Computed values

formula; system; functional; remark; specific resistance of one spin channel alone (spin up) [fΩ m²]; specific resistance of one spin channel alone (spin down) [fΩ m²]
the hcp Ru(0001) / about 10 Å of melt-quenched Ti2ON / hcp Ru(0001) junction; the lowest in energy of 3 small samples, listed from the bottom up, close-packed rows parallel; PBEsol + Landauer transport; "the same calculation in r2SCAN missed its lab check on sharp joins of pure metals; a learned potential made the glass; the film is partly ordered; its magnetic state is unsure"; 11.2; 11.2